{"compound": "Ag2TeBr6", "space_group": "No. 148", "method": "r2SCAN+rVV10, averaged at 300 K", "⟨mh*⟩ [m₀]": 2.62}